First-principles data

[Boltzmann equation in r²SCAN, with Mg's mass set to 200.6] AgMg2InTe4 (I-42m, #121), temperature: 300, mass of: Mg, mass: 200.6: orientation-averaged phonon thermal conductivity at 300 K from the Boltzmann transport equation using r²SCAN and a modified mass for one element = 3.21 W/(m·K), largest principal value of the r2SCAN BTE lattice thermal conductivity tensor at 300 K with the mass of one element artificially altered = 3.27 W/(m·K), minimum over directions of the lattice thermal conductivity κl at 300 K from r2SCAN Boltzmann transport with mass substitution on one element = 3.17 W/(m·K), κ_lat anisotropy ratio (max/min) at 300 K from the r2SCAN phonon BTE with mass substitution on a single element = 1.03, mean phonon thermal conductivity of the isotopically pure crystal at 300 K from the Boltzmann transport equation in r2SCAN, with the mass of one element altered = 3.24 W/(m·K), mean relative phonon linewidth at 300 K (BTE, r2SCAN, one element's mass changed) = 3.40 %
[r²SCANh] calcium tin oxide (R-3, #148): εs = 10 [expt.: CaSnO3 (Pnma): static permittivity = 14 (ceramic)]
[r²SCAN] YCrTeO6 (P-31c): total magnetic moment per atom = 0.0 μB/atom
[Boltzmann equation in r²SCAN] Al2O3 (Pbcn): proportion of κL due to wave-like phonon tunnelling at 300 K (Boltzmann equation, r2SCAN) = 4.00 %, κL anisotropy (max/min) at 300 K from the r²SCAN phonon BTE = 1.20, smallest eigenvalue of the κL tensor at 300 K (r2SCAN-BTE) = 19.54 W/(m·K), mean relative spectral width of the phonon modes at 300 K from Boltzmann transport theory at the r²SCAN level = 0.90 %, isotropic average of the lattice thermal conductivity tensor at 300 K (Boltzmann transport, r2SCAN meta-GGA) = 20.88 W/(m·K), average lattice thermal conductivity at 300 K for a grain size of 20 nm (r2SCAN) = 9.05 W/(m·K) [expt.: Al2O3 (phase not stated): thermal conductivity = 30 W/(m K) (298 K, bulk)]
[HSE06] Sc2TeO6 (P321): volume = 12 A^3/atom
[phonons at Γ and the response to a field (r²SCAN+rVV10)] chalcopyrite silver indium telluride: DC dielectric constant specified in the AMSET settings = 12.1, effective polar optical phonon energy = 20 meV
[r²SCAN] Tl2Ba3O6 (I4/mmm, #139): G-modulus = 28 GPa, modulus of elasticity = 76 GPa
[Boltzmann equation in r²SCAN, with K's mass set to 133] KDyTe2 (R-3m, #166), temperature: 300, grain: 20, mass of: K, mass: 133.0: orientation-averaged phonon thermal conductivity at 300 K from the Boltzmann transport equation using r²SCAN and a modified mass for one element = 2.00 W/(m·K), largest principal value of the r2SCAN BTE lattice thermal conductivity tensor at 300 K with the mass of one element artificially altered = 2.29 W/(m·K), minimum over directions of the lattice thermal conductivity κl at 300 K from r2SCAN Boltzmann transport with mass substitution on one element = 1.43 W/(m·K), κ_lat anisotropy ratio (max/min) at 300 K from the r2SCAN phonon BTE with mass substitution on a single element = 1.60, mean phonon thermal conductivity of the isotopically pure crystal at 300 K from the Boltzmann transport equation in r2SCAN, with the mass of one element altered = 2.02 W/(m·K), mean relative phonon linewidth at 300 K (BTE, r2SCAN, one element's mass changed) = 1.64 %
[HSE06] AgAl3As2Te2 (P-4m2): calculated bandgap energy = 1.6 eV
[r²SCAN] Pb2Ga2S5 (Pna21, #33): phonon thermal conductivity κph in the direction where it is highest, from the Boltzmann equation with r2SCAN at 300 K = 1.08 W/(m·K)
[r²SCAN] K2TbCl5 (Pnma), (011) surface (remark: 4f levels left out): ionization energy = 6.8 eV
[r²SCAN, from the optical spectrum] SrCoGa4 (Pmma, #51): plasma frequency of the Drude term = 3.74 eV
[r²SCAN] defect chalcopyrite CdGa2Te4 (I-4), (101) surface: surface energy = 0.4 J m⁻²
[Boltzmann equation in r²SCAN] Hf3ZrO8 (I-42m, #121): proportion of κL due to wave-like phonon tunnelling at 300 K (Boltzmann equation, r2SCAN) = 26.00 %, ratio of the largest to the smallest principal lattice thermal conductivity at 300 K calculated with r2SCAN = 1.14, r2SCAN phonon thermal conductivity κph in the direction of poorest heat conduction at 300 K = 2.87 W/(m·K), mean phonon Γ/ω (r2SCAN, 300 K) = 7.3 %, isotropic average of the lattice thermal conductivity tensor at 300 K (Boltzmann transport, r2SCAN meta-GGA) = 3.13 W/(m·K)
[BSE on r²SCAN] CaBi4S7 (Cm, #8): S K-edge linear dichroism = 0.14 Mb, BSE depth of the lowest-energy S K-edge XAS peak below the CBM = -0.9 eV
[r²SCAN with independent particles and HSE06's gap, at long wavelengths] monoclinic Y2MoO6: IPA birefringence Δn(0) in the static limit = 0.094, index of refraction n(λ → ∞) at the independent-particle level = 2.10